Simulation summary

## (NH₂ + H)/Si(100)-(2×1) (one pair per dimer, all NH₂ on one side of the row), surface Si atom (bonded to H and 2 Si, and to C of the adsorbate; 1.6 Å below the adsorbate-free surface's top heavy atom) beside reacted hexafluoroacetylacetone (enol) (inserted into a surface Si-Si bond), coverage 0.85 per nm²
PBEsol ΔSCF on r2SCAN+rVV10 geometries results
remark: its lab check passed, but had no case like this; other products may be lower
Si 2p3/2 BE (vs. E_vac of the adsorbate-free surface, one-point calibration to experiment): 104.12 eV
Si 2p3/2 binding energy shift relative to the substrate peak: 0.73 eV